Task: estimate the r2SCAN+rVV10 result for H2O adsorbed on a full inhibitor layer of hexanethiol (bound by HexSH → C6H13S* + ½ H2; 5.7 per nm²) on bare Ru(0001) (1.57 nm² cell).
Answer: μ_cell(after adsorption) − μ_cell(before adsorption), positive for the positive end outward -0.13 e Å, adsorption-induced change in work function, ΔW 0.14 eV, ΔE_ZPE of adsorption 0.06 eV and harmonic ΔS of adsorption at 250 °C and 1 bar -130 J/(mol K)

Task: estimate the r2SCAN+rVV10 result for WCl5 adsorbed on methyl-functionalized amorphous SiO₂ (model of SiOCH) with 2.8 Si-CH₃/nm² and 1.4 OH/nm² (1.45 nm² cell) (remark: one patch of a glass that a learned potential made; the slab may have a lower form).
Answer: μ_cell(after adsorption) − μ_cell(before adsorption), positive for the positive end outward -0.59 e Å, ΔE_ZPE of adsorption 0.03 eV and harmonic ΔS of adsorption at 250 °C and 1 bar -187 J/(mol K)